| formula | space group | functional | density of states N(E) averaged over approximately E_F ± 0.2 eV [states/eV per atom] |
|---|---|---|---|
| Cu6AlGa | Pmm2 | PBEsol+D3 | 0.321 |